When VO2F [C2/m, No. 12] is calculated with r²SCAN, the ΔE_f is -2.6 eV atom⁻¹.
We ran r2SCAN+rVV10 on ThGeS [P4/nmm, No. 129] and found that its ΔE_f is -1.6 eV atom⁻¹.
We ran r²SCAN on the Pa-Ir-Pt compound PaIrPt2 [P4/mmm, No. 123] and found that its ΔE_f is -1.0 eV atom⁻¹.
We ran r²SCAN on Be2SiS4 [I-4, No. 82] and found that its ΔE_f is -1.0 eV atom⁻¹.
We ran r²SCAN on lithium iridium hydride (Li2IrH2) [I4/mmm, No. 139] and found that its ΔE_f is -0.4 eV atom⁻¹.
We ran rev-vdW-DF2 on HfSiTe [P4/nmm, No. 129] and found that its ΔE_f is -0.7 eV atom⁻¹.
We ran r2SCAN+rVV10 on WOBrF [Immm, No. 71] and found that its ΔE_f is -1.8 eV atom⁻¹.
We ran r²SCAN on LuMo6Se8 [R-3] and found that its ΔE_f is -0.8 eV atom⁻¹.
We ran r²SCAN on barium titanium oxide (BaTiO3) [Amm2, No. 38] and found that its ΔE_f is -3.4 eV atom⁻¹. In experiments on BaTiO3 (P4mm), the formation enthalpy is -394.8 kcal/mol.
We ran r2SCANh on GeSiSbP3 [Pnma, No. 62] and found that its ΔE_f is -0.1 eV atom⁻¹.
When α-BBO (BaB2O4) is calculated with r²SCAN, the ΔE_f is -2.9 eV atom⁻¹.
When the La-Au-Cd compound LaAuCd [P-62m, No. 189] is calculated with r²SCAN, the ΔE_f is -0.7 eV atom⁻¹.
When sodium rhenium oxide (NaRe2O6) [Fm-3m, No. 225] is calculated with r²SCAN, the ΔE_f is -1.8 eV atom⁻¹.
We ran r²SCAN on hafnium copper silicide (HfCuSi2) [P4/nmm, No. 129] and found that its ΔE_f is -0.5 eV atom⁻¹.
When Ti2Cu2SiP [Pmc21, No. 26] is calculated with r²SCAN, the ΔE_f is -0.7 eV atom⁻¹.
We ran r2SCAN+rVV10 on LiMn2O3(OH)3 [Cm] and found that its ΔE_f is -1.8 eV atom⁻¹.
We ran r2SCAN+rVV10 on Ba2Bi [I4/mmm] and found that its ΔE_f is -0.8 eV atom⁻¹.
When TiGeSi [Cmcm, No. 63] is calculated with r²SCAN, the ΔE_f is -0.4 eV atom⁻¹.
When Sr3CaSi2S8 [P1, No. 1] is calculated with r²SCAN, the ΔE_f is -1.8 eV atom⁻¹.
We ran r²SCAN on the Hf-Ti-Os compound HfTi2Os3 [P4/mmm, No. 123] and found that its ΔE_f is -0.8 eV atom⁻¹.
When GaAsO4 [P-43n, No. 218] is calculated with HSE06, the ΔE_f is -1.6 eV atom⁻¹. In the lab, GaAsO4 (P3121) shows a formation enthalpy of -240.6 kcal/mol (298 K).
We ran r²SCAN on PtP2 [Pnnm] and found that its ΔE_f is -0.8 eV atom⁻¹.
When actinium copper tin oxide (Ac3CuSnO7) [P63, No. 173] is calculated with r²SCAN, the ΔE_f is -2.7 eV atom⁻¹.
When potassium copper antimonide (KCu2Sb4) [Fddd, No. 70] is calculated with r2SCAN+rVV10, the ΔE_f is -0.1 eV atom⁻¹.